DFT results

- Al8LaCa3 (space group R3m, no. 160), Ta(Ca) defect (next to 12 Al, 3 Ca and 1 La), 8.33% Ta substitution: OFR2 density of states within about 0.4 eV of the Fermi energy 0.495 states/eV per atom
- Mn3Fe4 (space group R3), Pt substituting for Fe (site 2 of 2), 1 in 20: SCAN+rVV10 density of states within about 0.4 eV of the Fermi energy 0.830 states/eV per atom, electron spin polarization in an energy window around EF -58.07 %, net μ_spin per cell 106.9 μB, max. atomic spin moment ms 3.655 μB